First-principles data

r2SCAN+rVV10 run on fluorinated monoclinic HfO2(-111) surface at a F coverage of 18.3 nm⁻², ligand transfer F* + HCl → Cl* + HF, which hands Cl to a top Hf atom (originally bonded to 5 F and 3 O), 1.31 nm² cell (remark: the ligand ends on another atom; the starting site has a lower form; the surface is metastable, as it has a lower form) finished: Cl-Hf distance in the product between the atoms that were meant to bond = 4.30 Å